{"compound": "the reaction Ti(N(CH3)2)3(Cp)* → Ti(cyclo[CCHCHCHCH])(N(CH3)2)3* + H* on Si-terminated C54-TiSi2(111)", "method": "harmonic transition-state theory on rev-vdW-DF2", "remark": "this method missed its lab check on barriers; the surface itself rearranges", "log10 of the reverse rate constant in s⁻¹ at 300 °C, per site at unit coverages": 4.2}
{"compound": "AbA–BcB stacking of bilayer MoSSe with its S-Mo-Se sheets in S-to-S contact", "system": "P = 2 GPa along the layer normal, ABC notation starting at the bottom, uppercase for anion sites", "method": "HSE06-D3(BJ) on r2SCAN+rVV10 geometries", "remark": "not checked against measurements", "Δφ (electrostatic potential in vacuum, above minus below) [mV]": -90.6}
{"compound": "bare beta-Si3N4 (0001)", "system": "band of the C-H stretch of CH3 bonded to Si (the lower in wavenumber of 2 such; one mode per cell) at the reacting site after the step SiMe3(NMe2) → SiMe3* + NMe2*, A_cell = 1.5 nm²", "method": "r2SCAN+rVV10", "remark": "the product may have lower forms", "average length of the stretching bonds [angstrom]": 1.099, "longitudinal interatomic force constant (Cartesian IFC) of the bond [eV/Å²]": 28.9}
{"compound": "Al2Pt", "space_group": "Fm-3m", "system": "vacancy-mediated Ca diffusion, on the Al sublattice, in a pair with one Al vacancy", "method": "r2SCAN", "remark": "this method missed its lab check", "activation energy for diffusion with a frozen-in vacancy concentration [eV]": 0.37}
{"compound": "near-interface N_O in an a-Al2O3/a-InGaZnO4 stack", "system": "1.8 Å from interface 2 in a-InGaZnO4, coordinated by 2 In and 2 Zn", "method": "HSE06", "remark": "one site in one model; this method missed its lab check", "14N isotropic hyperfine interaction at the main spin-bearing atom, charge state +2 [MHz]": 40.8}
{"compound": "heavily doped SiGe (F-43m) with 3.12% substitution of Ge by Zn ([Zn] = 7.3×10²⁰ cm⁻³)", "system": "ordered alloy, periodic dopants in charge state q = 0, undoped lattice parameters from r2SCAN, w/o SOC", "method": "TASK on r2SCAN geometries", "remark": "the same calculation in HSE06 missed its lab check", "computed ΔE_g (undoped host, same hole density, jellium background) [eV]": 0.035, "optical effective mass of the undoped host with the same number of holes in a jellium background [mₑ]": 0.323, "unscreened free-carrier plasma energy of the dopant-free host under p-type jellium doping to the same carrier concentration [eV]": 2.50}
{"compound": "monoclinic HfO2", "system": "Sn-Sn pair (Sn_Hf–Sn_Hf), lowest-energy configuration for each charge state", "method": "DD-r2SCAN", "remark": "not checked against measurements", "defect relaxation volume for q = 0 [Å3]": 0.2, "slope of the defect formation energy versus biaxial strain in the (001) plane (tensile positive) for charge state 0 [meV/%]": 76, "dE_f/dε (uniaxial stress ∥ [100], tensile ε > 0, q = 0) [meV/%]": 1}
{"compound": "Mo(110)-(2×1)-O (θ = 1/2, 3-fold hollow sites)", "system": "Mo atom (in ClMoO2; bonded to 2 O and Cl, and to O and Mo of the surface) of the adsorbed product of the step MoO2Cl2 → MoO2Cl* + Cl*, adsorbed at an areal density of 0.89/nm²", "method": "RPBE ΔSCF on r2SCAN+rVV10 geometries", "remark": "not checked against measurements; the product may have lower forms; less sure for a transition metal in a compound", "vacuum-referenced Mo 3d5/2 binding-energy shift (work function of the adsorbate-free surface added) vs. gas-phase MoO2Cl2 (Mo bonded to 2 O and 2 Cl) [eV]": -4.86}
{"compound": "Al-doped polar orthorhombic ZrO2 (Pca2₁) with Al on 12.5% of cation sites and charge-compensating vacancies on 3.12% of O sites", "system": "(001) layer biaxially strained by -2%, one Zr28Al4O62 quasirandom cell, no configurational averaging", "method": "r2SCAN", "remark": "not checked against measurements; the polar phase is strongly distorted", "computed E_g (counting any defect levels) [eV]": 4.14}
{"compound": "CH3 adsorbed on Al/Sc-terminated Al3Sc(111) precovered with 4.3 N(CH3)2 per nm²", "system": "1.16 nm² cell", "method": "rev-vdW-DF2", "net QTAIM charge on the adsorbate [e]": -0.75, "adsorbate-induced work function change [eV]": 0.13, "top harmonic vibrational frequency of the adsorbed species [1/cm]": 2992}
{"compound": "bixbyite In2O3", "space_group": "Ia-3", "system": "substitutional Zn on the In site (Zn_In), 6-fold O-coordinated In site, mean distance 2.19 Å, total magnetic moment 1 μB for q = 0 and 0 μB for q = -1, metastable configuration for q = 0", "method": "HSE06", "remark": "the same atoms are lower as another defect; such energies were too low in their lab check", "vertical emission energy for radiative electron capture at charge state 0 [eV]": 0.70, "vertical excitation energy from the defect level to the CBM, initial charge state -1 [eV]": 2.37}
{"compound": "amorphous In-Ga-Zn-O (In:Ga:Zn = 2:1:3)", "system": "O atom (of a hydroxyl; neighbours In at 2.16 Å (which has 6 O), In at 2.22 Å (5 O), Zn at 2.28 Å (5 O); H at 0.964 Å; 0.96 Å from the defect) at interstitial H (charge +1; as a hydroxyl; nearest metals In at 2.7 Å, In at 2.8 Å, Zn at 2.8 Å, Zn at 2.8 Å and Ga at 3.1 Å)", "method": "HSE06 on r2SCAN geometries", "remark": "such values missed their lab check; a learned potential made the glass; includes a lasting rearrangement of the glass", "C_Q (e²qQ/h) of ¹⁷O [MHz]": -6.82, "asymmetry η_Q of the quadrupole coupling tensor": 0.44}
{"compound": "the second intermediate in the aqueous cleavage of the Si-H bond of Si(OSiH3)2(SiH3)-H (a cluster model of silicon's native oxide) by OH⁻ with N(CH3)4⁺", "system": "3 further explicit waters, etchant at 1 mol/L, its parts already together, associative path; at this point: with the bond broken and a new group on the center", "method": "B3LYP-D4/C-PCM", "Si–H distance to the leaving group [angstrom]": 3.448}
{"compound": "zinc-blende AsGa", "system": "substitutional Au on the Ga site (Au_Ga), charge +1, spin 3/2, about C3v symmetry, nucleus: As with 3 Ga at 2.45 to 2.46 Å and 1 Au at 2.52 Å, 2.52 Å from the atom with the most spin, mean of 3 alike", "method": "DD-PBE0 on HSE06 geometries", "remark": "the ground state is unsure", "N↑ − N↓ in the atom's Voronoi cell [electrons]": 0.246}
{"compound": "[Al(C2H4NO2)(H2O)4]2+ cation in aqueous media", "system": "octahedral, singlet, ligand bound by 1 amine N and 1 carboxyl O; ligand, in any protonation state: glycinate", "method": "ωB97M-V/SMD//B3LYP-D4 with no outer waters", "partial charge on Al from IAO population analysis [e]": 1.53, "q_IAO(glycinate) [e]": -0.43, "mean IAO charge of the aqua ligands [e]": 0.23, "IAO partial charge of the most positively charged hydrogen atom [e]": 0.460}
{"compound": "C_O with added H near the a-HfO2/a-InGaZnO4 interface", "system": "within non-crystalline InGaZnO4, 3.1 Å from interface no. 1", "method": "r2SCAN", "remark": "one site in one model; one charge is only metastable; the glass itself may hold the carrier; the passivant doesn't stay bonded at the defect; includes a wider rearrangement of the stack; an unsure charge correction; its depth differs with its charge; the same calculation in HSE06 missed its lab check", "defect level (+7/+3) above E_V of a-InGaZnO4 [eV]": 2.24, "defect level (+5/+4) above E_V of a-InGaZnO4 [eV]": 2.41}